{"compound": "IrF6 on CO-precovered Ir(211) (7.3 CO/nm²)", "system": "1.09 nm² cell", "method": "RPBE//rev-vdW-DF2", "remark": "the same calculation in rev-vdW-DF2 missed its lab check on clean surfaces; an adsorbed state may be short-lived; the layer has a lower arrangement that the search missed; it binds differently on the clean surface", "shift in adsorption energy vs. the clean surface (positive if weaker) [eV]": 1.01}
{"compound": "Si2Cl6 on Co/Si-terminated CoSi(100) with preadsorbed acac (2.6 nm⁻²)", "system": "1.56 nm² cell, acac: acetylacetonate", "method": "r2SCAN+rVV10//rev-vdW-DF2", "remark": "the same calculation in rev-vdW-DF2 missed its lab check on clean surfaces; an adsorbed state may be short-lived; the slab's lower magnetic state isn't used; the clean surface's cell may differ in width; it binds differently on the clean surface", "shift in adsorption energy vs. the clean surface (positive if weaker) [eV]": 1.31}
{"compound": "SiH2I2(ads) on C54-TiSi2(111) (Si-term., 5.9 I/nm² preadsorbed)", "system": "1.36 nm² cell", "method": "optB88-vdW//rev-vdW-DF2", "remark": "the same calculation in rev-vdW-DF2 missed its lab check on clean surfaces; a pose with a barely broken bond is lower; an adsorbed state may be short-lived; it may split as it lands; the layer has a lower arrangement that the search missed; it binds differently on the clean surface", "shift in adsorption energy vs. the clean surface (positive if weaker) [eV]": -0.08}
{"compound": "Al(CH3)3 on NiAl(110), Al/Ni-terminated, precovered with EtCp at 3.0 nm⁻²", "system": "1.64 nm² cell", "method": "RPBE//rev-vdW-DF2", "remark": "the same calculation in rev-vdW-DF2 missed its lab check on clean surfaces; it may split as it lands; the clean surface's cell may differ in width; it binds differently on the clean surface", "shift in adsorption energy vs. the clean surface (positive if weaker) [eV]": 0.20}
{"compound": "MoI4 adsorbed on Si-terminated Mo3Si(110) precovered with 8.9 Si per nm²", "system": "1.35 nm² cell", "method": "r2SCAN+rVV10//rev-vdW-DF2", "remark": "the same calculation in rev-vdW-DF2 missed its lab check on clean surfaces; it may split as it lands", "shift in adsorption energy vs. the clean surface (positive if weaker) [eV]": 1.10}
{"compound": "SiH3SiHSiH3 on Ni/Si-terminated NiSi(111) with preadsorbed acac (1.9 nm⁻²)", "system": "1.54 nm² cell, acac: acetylacetonate", "method": "rev-vdW-DF2", "remark": "this method missed its lab check on clean surfaces; the clean surface's cell may differ in width", "shift in adsorption energy vs. the clean surface (positive if weaker) [eV]": 0.21}
{"compound": "Mo((CH3)3CN)2(N(CH3)2)2 adsorbed on Mo(321) precovered with 7.8 O per nm²", "system": "1.67 nm² cell", "method": "optB88-vdW//rev-vdW-DF2", "remark": "the same calculation in rev-vdW-DF2 missed its lab check on clean surfaces; the layer rearranges into a higher form than its reference, and a lower one may exist; it may split as it lands; an adsorbed state may be short-lived", "shift in adsorption energy vs. the clean surface (positive if weaker) [eV]": 1.71}
{"compound": "Nb(CH3)3Cl2 on the Si-terminated (10-12) surface of NbSi2 precovered with 5.2 I/nm²", "system": "1.53 nm² cell", "method": "rev-vdW-DF2", "remark": "this method missed its lab check on clean surfaces; it binds differently on the clean surface", "shift in adsorption energy vs. the clean surface (positive if weaker) [eV]": 1.07}
{"compound": "atomic H adsorbed on Ru(10-15) precovered with 2.4 ethylbenzene per nm²", "system": "1.69 nm² cell, PhEt: ethylbenzene", "method": "rev-vdW-DF2", "remark": "this method missed its lab check on clean surfaces; the clean surface's cell may differ in width", "shift in adsorption energy vs. the clean surface (positive if weaker) [eV]": -0.03}
{"compound": "Rh(EtCp)(CO)2 adsorbed on Rh(111) precovered with 7.6 O per nm²", "system": "1.57 nm² cell", "method": "rev-vdW-DF2", "remark": "this method missed its lab check on clean surfaces; the layer rearranges into a higher form than its reference, and a lower one may exist; it may split as it lands; the layer has a lower arrangement that the search missed; the search may have missed a lower arrangement of the layer", "shift in adsorption energy vs. the clean surface (positive if weaker) [eV]": 0.91}
{"compound": "SiH3Cl adsorbate on RhSi(011) in the MnP structure type (axis setting b < a < c), Si-terminated and precovered with 15.2 F atoms per nm²", "system": "1.58 nm² cell", "method": "r2SCAN+rVV10//rev-vdW-DF2", "remark": "the same calculation in rev-vdW-DF2 missed its lab check on clean surfaces; the surface itself rearranges; the layer rearranges into a lower form than its reference; an adsorbed state may be short-lived; the layer has a lower arrangement that the search missed; may include a further rebuilding of the surface; the layer is metastable; the clean surface was searched harder than the layer; it binds differently on the clean surface", "shift in adsorption energy vs. the clean surface (positive if weaker) [eV]": 0.40}
{"compound": "SiH3 adsorbate on the Si-terminated (011) surface of IrSi (axis setting b < a < c) precovered with 8.9 Cl atoms per nm²", "system": "1.57 nm² cell", "method": "rev-vdW-DF2", "remark": "this method missed its lab check on clean surfaces; an adsorbed state may be short-lived", "shift in adsorption energy vs. the clean surface (positive if weaker) [eV]": 0.22}
{"compound": "CoCp(CO)2 adsorbed on Si-terminated CoSi2(111) precovered with 8.1 Cl per nm²", "system": "1.49 nm² cell", "method": "rev-vdW-DF2", "remark": "this method missed its lab check on clean surfaces; the surface itself rearranges; it binds differently on the clean surface", "shift in adsorption energy vs. the clean surface (positive if weaker) [eV]": 0.85}
{"compound": "acac adsorbed on Al-terminated RuAl(100) precovered with 7.4 Al per nm²", "system": "1.61 nm² cell, acac: acetylacetonate", "method": "optB88-vdW//rev-vdW-DF2", "remark": "the same calculation in rev-vdW-DF2 missed its lab check on clean surfaces; the clean surface's cell may differ in width", "shift in adsorption energy vs. the clean surface (positive if weaker) [eV]": -0.39}
{"compound": "SiH3Cl adsorbed on Ru/Si-terminated CsCl-type RuSi(110) precovered with 3.1 PF3 per nm²", "system": "0.97 nm² cell", "method": "optB88-vdW//rev-vdW-DF2", "remark": "the same calculation in rev-vdW-DF2 missed its lab check on clean surfaces; it may split as it lands; an adsorbed state may be short-lived", "shift in adsorption energy vs. the clean surface (positive if weaker) [eV]": 0.31}
{"compound": "SiF adsorbate on a tetragonal WSi2(112) slab with Si termination and a pre-existing Cl adlayer of 4.8 atoms nm⁻²", "system": "1.24 nm² cell", "method": "rev-vdW-DF2", "remark": "this method missed its lab check on clean surfaces; the surface itself rearranges", "shift in adsorption energy vs. the clean surface (positive if weaker) [eV]": -0.14}